First-principles data

| formula | space group | system | method | remark | substitution energy E_sub [eV] |
|---|---|---|---|---|---|
| tantalum niobium carbide Ta2Nb3C5 | R-3m, #166 | W_Ta defect, 1/8 substitution | PET-OMat-S (machine-learned potential) | - | 1.76 |
| Ni-Al compound Ni2Al5 | P63/mmc, #194 | Ag_Ni defect (9-fold site), 1/8 substitution | SCAN | doubtful: it includes the strain energy of another functional's geometry | 2.40 |
| FePtNi6 | Fm-3m | Au substituting for Pt, 1 in 4 | DFT-PBEsol | - | 0.74 |
| rutile ZnF2 | - | Au_Zn defect, 1/8 substitution | DFT-PBEsol | doubtful: it includes the strain energy of another functional's geometry | 5.47 |